Simulation summary

formula, symmetry, system, functional, remark, surface formation energy [J/m²]
Sc2V2O7 (010), C2/m, slab thickness = 8.9 Å, hybrid DFT (HSE06), -, 1.13
Y2ZrIr3 (10-10), P63/mmc, slab thickness = 9.8 Å, DFT (LDA), doubtful: it includes the strain energy of another functional's geometry, 2.29
La2FeCoO6, R-3, "(11-20) surface, 8.2 Å film", DFT (PBEsol), -, 1.12
Au6Ag5Cu (001), Immm, slab thickness = 18.2 Å, SG4, doubtful: it includes the strain energy of another functional's geometry, 1.18
MgCuAs (11-20), P3m1, slab thickness = 8.2 Å, r2SCAN+D3(BJ), -, 0.86
ZrCuSi (001), Pnma, slab thickness = 14.4 Å, MACE-MPA-0 (machine-learned potential), -, 1.90
CaBiO2I (110), Cmcm, slab thickness = 15.7 Å, hybrid DFT (HSE06), -, 0.56
W5Ag2 (100), C2/m, slab thickness = 9.2 Å, DFT (PBEsol), -, 1.69
TaW2Mo (110), Fm-3m, slab thickness = 6.7 Å, PET-OMAD-S (machine-learned potential), -, 3.25
Na3Ba3AsSb2 (10-10), P-62m, slab thickness = 21.6 Å, DFT (PBEsol), -, 0.61
CsH2N (110), P21/m, slab thickness = 9.6 Å, DFT (LDA), doubtful: it includes the strain energy of another functional's geometry, 0.11
CsBH4 (001), F-43m, slab thickness = 14.4 Å, DFT (PBEsol), -, 0.09